Simulation summary

* open-framework elemental silicon (Si24) [Cmcm], hydrogen at an interstitial site (H$_{\mathrm{i}}$), in the growth that favours it most: r²SCAN with HSE06 band edges energy of formation for net charge +1 with the electron chemical potential at the VBM 1.38 eV, energy of formation for net charge -1 with the electron chemical potential at the VBM 2.64 eV
* magnesium monoxide (MgO), copper substitutional on magnesium (Cu$_{\mathrm{Mg}}$), in the growth that favours it most: r²SCAN with HSE06 band edges energy of formation for net charge +3 with the electron chemical potential at the VBM -0.95 eV, energy of formation for net charge +2 with the electron chemical potential at the VBM -1.31 eV, energy of formation for net charge +1 with the electron chemical potential at the VBM -1.26 eV, energy of formation for net charge 0 with the electron chemical potential at the VBM 0.66 eV, energy of formation for net charge -1 with the electron chemical potential at the VBM 4.53 eV
* Bi$_{2}$Sr$_{2}$O$_{7}$ [Imma], chromium substitutional on bismuth (Cr$_{\mathrm{Bi}}$), site 4b at 0 0 0.5, in equilibrium with the phases into which the crystal would decompose: r²SCAN with HSE06 band edges (remark: further charges may be stable) energy of formation for net charge +1 with the electron chemical potential at the VBM 0.91 eV, energy of formation for net charge 0 with the electron chemical potential at the VBM 2.23 eV
* monoclinic RbTaO3 [C2/m], Ti on Ta's site, site 4h at 0 0.19 0.5, in the growth that favours it most: r²SCAN with HSE06 band edges energy of formation for net charge +2 with the electron chemical potential at the VBM -0.03 eV, energy of formation for net charge 0 with the electron chemical potential at the VBM 1.51 eV, energy of formation for net charge -1 with the electron chemical potential at the VBM 2.80 eV, energy of formation for net charge -2 with the electron chemical potential at the VBM 7.58 eV